Simulation summary

Calculations on Bi₂LaLi₂Na in P-3m1 (keeping the NaLi₂LaSb₂ lattice) with TASK yield a calculated minimum vertical band gap of 1.760 eV.
With optB88-vdW, we obtain for germanium carbide in R3m (keeping the SiC lattice) a calculated minimum vertical band gap of 3.877 eV.